First-principles data

Task: estimate the r²SCAN result for Ca<sub>3</sub>IrSn<sub>3</sub> (#12).
Answer: lattice parameter a 11.27 Å, b 4.602 Å, c-axis length 15.27 Å, density ρ 5.939 g/cm³, mean nearest-neighbour (NN) spacing 2.919 Å and β (conventional cell) 109.2 degrees

Q: What does PET-OMAD-S (machine-learned potential) give for a neutral hydrogen interstitial defect (H<sub>i</sub>) in SrAg<sub>2</sub>Zn (#160) (32 atoms per supercell, pure elements as reference)?
A: The defect formation enthalpy ΔH<sub>f</sub> is -0.3 eV.

Task: estimate the r²SCAN result for a (10-10)-oriented surface of Ca<sub>3</sub>IrAl<sub>3</sub>Si<sub>2</sub> (#189) (11.8 Å slab).
Answer: calculated band gap 0.0 eV

Q: What does r²SCAN give for a (010)-oriented surface of Sc<sub>2</sub>Pt<sub>4</sub>AlSi (#38) (8.8 Å slab)?
A: The electron work function is 4.1 eV.

Task: estimate the GGA-PBEsol result for Ni5Ru3 (Amm2).
Answer: volume 12 Å3/atom

Q: What does HSE give for a (100)-oriented surface of CaMnF<sub>6</sub> (#12) (11.7 Å slab)?
A: The IP is 10.6 eV.

Q: What does r2SCAN+SOC give for Pt<sub>2</sub>In<sub>3</sub> (#164)?
A: The electronic DOS in a window of about ±0.4 eV centered on the Fermi energy is 0.217 states/eV per atom.

Task: estimate the HSE result for TmPtSb (F-43m).
Answer: electronic DOS in a window of about ±0.2 eV centered on the Fermi energy 2.531 states/eV per atom, spin polarisation of the electronic states near the Fermi level -95.72 % and maximum local spin moment 1.833 μ_B